Calculated properties

As at the Σ11 (332)[1-10] symmetric tilt grain boundary in bcc Mo, 0.93 nm² per solute atom; GGA-PBEsol (remark: only its sign in r2SCAN was checked against measurements); solute-induced change in the work of separation per solute atom in the Rice-Wang model, lowest-energy site on either fracture surface (negative = embrittling): -2.01 eV